formula & space group & case & method & remark & result \\
\hline
Y5S6 & C2/m & (010) surface, 11.5 Å film & r2SCAN & doubtful: the average over energy may be far from the value at the Fermi level itself, and can even change the other way & density of states within about 0.2 eV of the Fermi level 0.426 states/eV per atom \\
Co$_5$Ir & No. 8 & (010) facet, 6.4 Å slab & r2SCAN & - & density of states within about 0.2 eV of the Fermi level 0.734 states/eV per atom; spin polarisation near the Fermi level -66.76 %; largest spin moment on one atom 2.109 μB \\